ordered NaIn0.5Ga0.5H2 (Amm2) was studied in PET-OMAD-S+D3(BJ) (machine-learned potential), where its ΔEf equals -0.1 eV per atom.
ZnAl2SnN4 (I-4) (using the ZnGa2SnN4 cell parameters) was studied in HISS, where its computed electronic band gap equals 3.6 eV.
Within r2SCAN, K2BaSnI6 (R3) is found to have a ΔEf of -1.6 eV per atom.
Within PBEsol, LuAs2O4Cl (P4/mmm) is found to have a mh* (harmonic average over directions) of 1.002 m₀.
Within vdW-DF3-opt2, B3 beryllium telluride (under uniaxial strain of +0.5% in the [001] direction) is found to have an atomic volume of 22 Å3/atom.
RaSr2S3 (P-3m1) was studied in PBEsol, where its atomic volume equals 29 Å3/atom.
ordered AgIn0.5Ga0.5S0.5Se1.5 (P1) was studied in HSE06, where its average distance from Ga to its 4 nearest neighbors equals 2.393 Å.
Within PBEsol, AgBiOSe (P4/nmm) (-1.5% biaxial strain in the (110) plane) (remark: without LO-TO splitting) is found to have a highest-frequency Γ mode without LO–TO splitting of 416 1/cm.
LaCoAl5 (P4/mmm) (pressurized to 4.5 GPa) was studied in HSE06 (remark: without LO-TO splitting), where its highest-frequency Γ mode without LO–TO splitting equals 406 1/cm.
Ca2Br7Cl (P1) was studied in r2SCAN, where its static dielectric constant equals 13.
MgRhNi2C (P4/mmm) (using the MgCoNi2C cell parameters) was studied in AM05, where its magnetic moment equals 0.0 μB per atom.
Within PET-MAD-S 1.6 (machine-learned potential), KNa2SbSe3S (Cm) is found to have a G_Hill of 11.07 GPa, a Young's modulus (Voigt–Reuss–Hill average) of 26.62 GPa, a Voigt-Reuss-Hill Poisson ratio ν_VRH of 0.203, a polycrystalline longitudinal sound velocity of 2.898 km/s, a vt (polycrystal) of 1.770 km/s and a Debye temperature ΘD from the average sound velocity of 191.7 K.